DFT results

* a-InGaZnO (In:Ga:Zn = 3:1:1), O atom (bonded to 1 In and 2 Ga; 2.78 Å from the defect) at an O vacancy holding two H (charge +2; as one H on metal and a hydroxyl; the missing O was bonded to 2 In and 1 Ga; nearest metals Ga at 1.7 Å, In at 2.3 Å, In at 2.9 Å, In at 3.3 Å and Zn at 3.4 Å): r²SCAN (remark: such values missed their lab check; a learned potential made the glass; includes a lasting rearrangement of the glass) C_Q (e²qQ/h) of ¹⁷O 3.05 MHz, EFG asymmetry parameter η 0.73
* a-InGaZnO (In:Ga:Zn = 4:2:3), O atom (bonded to 3 In; 3.15 Å from the defect) at an O vacancy (charge 0; the missing O was bonded to 2 In and 1 Zn; nearest metals In at 1.8 Å, Zn at 2.0 Å, In at 2.1 Å, In at 3.5 Å and Ga at 3.5 Å): r²SCAN (remark: such values missed their lab check; a learned potential made the glass; the sign means little, as η is near 1) C_Q (e²qQ/h) of ¹⁷O 3.30 MHz, EFG asymmetry parameter η 0.95